Calculations on a neutral Se vacancy in ZnCr2Se4 (space group Fd-3m) (Se-rich) with r2SCAN yield a formation enthalpy of 3.09 eV. With r2SCAN, we obtain for a neutral Fe-site vacancy in CoSn-type FeSn (under iron-rich conditions) a formation enthalpy of 0.57 eV.